When ZrAsSe (Immm, orthorhombic) is calculated with optB88-vdW, the average DOS within approximately ±0.2 eV of the Fermi level is 0.164 states/eV per atom.
When HfZrCS (R3m) is calculated with PBEsol, the average DOS within approximately ±0.2 eV of the Fermi level is 0.098 states/eV per atom, the shear modulus (VRH average) is 132.6 GPa, the Hill-averaged Young's modulus is 321.1 GPa, the elastic stiffness constant C11 is 338.6 GPa, the elastic stiffness constant C12 is 89.62 GPa and the elastic stiffness constant C13 is 115.2 GPa.